DFT results

[HSE06 hybrid DFT] LaHgPb (P63mc): density of states within about 0.2 eV of the Fermi energy = 0.573 states/eV per atom, shear modulus (VRH average) = 19.08 GPa, VRH Young's modulus = 50.90 GPa, elastic stiffness constant C11 = 78.86 GPa, elastic stiffness constant C12 = 58.03 GPa, elastic stiffness constant C13 = 31.83 GPa